PBEsol gives Cu$_{2}$InAlS$_{4}$ (I$\bar{4}$2m) a hole eff. mass (directional harmonic avg.) of 0.355 m_0, a Hill-averaged shear modulus G$_{H}$ of 30.70 GPa, a VRH Young's modulus of 82.09 GPa, a second-order elastic constant C$_{11}$ of 109.5 GPa and a second-order elastic constant C$_{12}$ of 74.95 GPa.

r²SCAN predicts that Ti$_{3}$LiAl$_{2}$ (Cmmm) (fixed Ti$_{3}$ZnAl$_{2}$ cell) has an electronic density of states near the Fermi level (within about 0.2 eV) of 0.989 states/eV per atom, a polarization-averaged intraband plasma energy of 4.031 eV and a bulk resistivity × MFP, directional mean of 10.34 10⁻¹⁶ Ω m².

r²SCAN predicts that Ba3SiSe3SO (Cm) has a max. Γ phonon freq. (computed cell) of 884.1 cm⁻¹ and a mixing energy relative to Ba$_{3}$SiS$_{4}$O and Ba$_{3}$SiSe$_{4}$O in the R3m structure of -3.412 meV atom⁻¹.

PBEsol predicts that HgBe4Se4Te (Imm2) has a bulk modulus B$_{0}$ of 69 GPa.

PBEsol predicts that SnS2 (Pbca) has a lowest zone-centre optic mode frequency (negative when imaginary) of 48.98 cm⁻¹.

WC gives LiYSe$_{2}$ (P4/mmm) (fixed LiYS$_{2}$ cell) a calculated bandgap of 0.0 eV.

SevenNet-l3i5 (machine-learned potential) predicts that RuRh$_{2}$Pt (I$\bar{4}$m2) has a formation energy per atom of 0.0 eV/atom.

PET-OMAD-S+D3(BJ) (machine-learned potential) predicts that CdI2-type SiS$_{2}$ (uniaxial strain ∥ [11$\bar{2}$0]: +2.25%) has a lowest zone-centre optic mode frequency (negative when imaginary) of 251.4 cm⁻¹.